First-principles data

With CHGNet 0.3.0 (machine-learned potential), we obtain for Li2TaNbO6 [R-3] (remark: without LO-TO splitting) a highest optical phonon frequency at Γ of 859 cm⁻¹.
With PET-OMat-S (machine-learned potential), we obtain for PtGe₃SeSTe₂ [No. 6] (remark: without LO-TO splitting) a highest optical phonon frequency at Γ of 234 cm⁻¹.
With LDA, we obtain for Ba₂BiTaO₆ [No. 87] (uniaxial strain ε = -1.2% along [001]) (remark: without LO-TO splitting) a highest optical phonon frequency at Γ of 796 cm⁻¹.
Calculations on ScAl₃C₃ [No. 194] (uniaxial strain ε = +0.5% along [0001]) with CHGNet 0.3.0 (machine-learned potential) (remark: without LO-TO splitting) yield a highest optical phonon frequency at Γ of 689 cm⁻¹.